With DFT (r2SCAN), we obtain for PaTc2Ga (space group P4/mmm, no. 123) an unscreened Drude plasma frequency ħω_p of 5.96 eV, a minimum Drude plasma frequency over polarization directions of 5.64 eV, an energy of the lowest-lying plasmon of 16.41 eV, a percentage of solar radiation absorbed by an opaque slab of 40 %, a visible light transmission (VLT) through a 10 nm film of 17 % and a bandwidth of hyperbolic dispersion of 0.00 eV.
Calculations on LaAu3Al4 (space group P4/mmm, no. 123) with DFT (r2SCAN) yield an unscreened Drude plasma frequency ħω_p of 5.61 eV, a minimum Drude plasma frequency over polarization directions of 3.75 eV, an energy of the lowest-lying plasmon of 13.63 eV, a negative of the ratio of the real to the imaginary part of the permittivity at 633 nm of 0.52, a percentage of solar radiation absorbed by an opaque slab of 36 % and a visible light transmission (VLT) through a 10 nm film of 38 %.
With DFT (r2SCAN), we obtain for CaYAg10 (space group Pmmm, no. 47) an unscreened Drude plasma frequency ħω_p of 5.40 eV, a minimum Drude plasma frequency over polarization directions of 4.27 eV, an energy of the lowest-lying plasmon of 7.77 eV, a negative of the ratio of the real to the imaginary part of the permittivity at 633 nm of 2.0, a percentage of solar radiation absorbed by an opaque slab of 23 % and a visible light transmission (VLT) through a 10 nm film of 49 %.
With DFT (r2SCAN), we obtain for Ni2PtZn4 (space group I4/mmm, no. 139) an unscreened Drude plasma frequency ħω_p of 4.69 eV, a minimum Drude plasma frequency over polarization directions of 3.90 eV, an energy of the lowest-lying plasmon of 12.73 eV, a negative of the ratio of the real to the imaginary part of the permittivity at 633 nm of 0.89, a percentage of solar radiation absorbed by an opaque slab of 35 % and a visible light transmission (VLT) through a 10 nm film of 35 %.
Calculations on Ca2PdIn (space group R3m, no. 160) with r²SCAN+rVV10 yield an unscreened Drude plasma frequency ħω_p of 3.51 eV, a minimum Drude plasma frequency over polarization directions of 1.89 eV, an energy of the lowest-lying plasmon of 10.73 eV, a negative of the ratio of the real to the imaginary part of the permittivity at 633 nm of 0.55, a percentage of solar radiation absorbed by an opaque slab of 43 % and a visible light transmission (VLT) through a 10 nm film of 49 %.
With DFT (r2SCAN), we obtain for TaIr2 (space group Cmmm) an unscreened Drude plasma frequency ħω_p of 3.82 eV, a minimum Drude plasma frequency over polarization directions of 2.81 eV, an energy of the lowest-lying plasmon of 14.63 eV, a percentage of solar radiation absorbed by an opaque slab of 43 %, a visible light transmission (VLT) through a 10 nm film of 13 % and a bandwidth of hyperbolic dispersion of 0.00 eV.
With DFT (r2SCAN), we obtain for CaMo2B6 (space group Immm) an unscreened Drude plasma frequency ħω_p of 4.95 eV, a minimum Drude plasma frequency over polarization directions of 4.62 eV, an energy of the lowest-lying plasmon of 20.52 eV, a negative of the ratio of the real to the imaginary part of the permittivity at 633 nm of 0.10, a percentage of solar radiation absorbed by an opaque slab of 44 % and a visible light transmission (VLT) through a 10 nm film of 33 %.
With DFT (r2SCAN), we obtain for BaAgGa (space group C2/m, no. 12) an unscreened Drude plasma frequency ħω_p of 2.96 eV, a minimum Drude plasma frequency over polarization directions of 1.97 eV, an energy of the lowest-lying plasmon of 8.60 eV, a negative of the ratio of the real to the imaginary part of the permittivity at 633 nm of 0.13, a percentage of solar radiation absorbed by an opaque slab of 46 % and a visible light transmission (VLT) through a 10 nm film of 34 %.
Calculations on Mg3Rh3Sn (space group R-3m) with DFT (r2SCAN) yield an unscreened Drude plasma frequency ħω_p of 3.59 eV, a minimum Drude plasma frequency over polarization directions of 3.29 eV, an energy of the lowest-lying plasmon of 15.74 eV, a negative of the ratio of the real to the imaginary part of the permittivity at 633 nm of 0.11, a percentage of solar radiation absorbed by an opaque slab of 42 % and a visible light transmission (VLT) through a 10 nm film of 21 %.
With DFT (r2SCAN), we obtain for LaNi3Cu2 (space group Cmmm) an unscreened Drude plasma frequency ħω_p of 3.86 eV, a minimum Drude plasma frequency over polarization directions of 3.48 eV, an energy of the lowest-lying plasmon of 22.96 eV, a negative of the ratio of the real to the imaginary part of the permittivity at 633 nm of 0.33, a percentage of solar radiation absorbed by an opaque slab of 37 % and a visible light transmission (VLT) through a 10 nm film of 22 %.
With DFT (r2SCAN), we obtain for Ti2Al3 (space group P4/m, no. 83) an unscreened Drude plasma frequency ħω_p of 3.30 eV, a minimum Drude plasma frequency over polarization directions of 3.06 eV, an energy of the lowest-lying plasmon of 16.79 eV, a percentage of solar radiation absorbed by an opaque slab of 43 %, a visible light transmission (VLT) through a 10 nm film of 24 % and a bandwidth of hyperbolic dispersion of 0.00 eV.
With DFT (r2SCAN), we obtain for Sc3PdAg2 (space group P4/mmm, no. 123) an unscreened Drude plasma frequency ħω_p of 5.25 eV, a minimum Drude plasma frequency over polarization directions of 4.58 eV, an energy of the lowest-lying plasmon of 11.33 eV, a negative of the ratio of the real to the imaginary part of the permittivity at 633 nm of 0.56, a percentage of solar radiation absorbed by an opaque slab of 40 % and a visible light transmission (VLT) through a 10 nm film of 56 %.